NaSr3TaO6 (space group R-3c) by DFT (PBEsol) → calculated maximum gap around the Fermi energy 3.905 eV, calculated ε(lowest unoccupied) − ε(highest occupied) 3.905 eV